* Pbcn ZrO₂ (110) slab in vacuum (4 cation layers), indices for (a, b, c) = (5.0, 5.6, 5.2) Å, 2 H₂O(ads) per 39 Å² on each side: r2SCAN on r2SCAN+rVV10 geometries (remark: not checked against measurements; the Pbcn crystal isn't quite a minimum; it may have no barrier to the lower form; only metastable) E_rel w.r.t. monoclinic P21/c bulk and H₂O(g) at 0 K 122.1 meV per cation
* free-standing (011) slab of antipolar orthorhombic (Pbca) HfO₂ with 8 cation layers, indices for (a, b, c) = (10.0, 5.2, 5.0) Å, 3 H₂O(ads) per 72 Å² on each side: LDA on r2SCAN+rVV10 geometries (remark: not checked against measurements) E_rel w.r.t. monoclinic P21/c bulk and H₂O(g) at 0 K 173.9 meV per cation, parent-crystal ΔE vs. bulk monoclinic (P21/c) 28.9 meV per cation
* a free-standing (001) film of 6 cation layers cut from monoclinic (P21/c) Hf0.5Zr0.5O2, Hf and Zr in alternate planes, with 1 H2O taken up on each face per 27 Å² cell: PBEsol on r2SCAN+rVV10 geometries (remark: not checked against measurements) E_rel w.r.t. monoclinic P21/c bulk and H₂O(g) at 0 K 110.6 meV per cation, parent-crystal ΔE vs. bulk monoclinic (P21/c) 0.1 meV per cation